Computed values

an N dangling bond (backed by three Ga) near the interface of HfO2 on GaN(0001), 1.1 Å into the GaN from interface 2, the N face, (000-1), of GaN against HfO2, total charge +1, reaction: N-H + H on an anion → bare N + H2 by HISS (remark: one path at one site in one model; the bonds that change differ from those named; may include a change elsewhere in the stack; more than one step, with one saddle converged; a lower spin state wasn't relaxed; not checked against measurements) → transition state (TS) energy with the zero set at the non-interacting neutral dangling bond, gas-phase H2 and GaN valence-band-edge hole 0.82 eV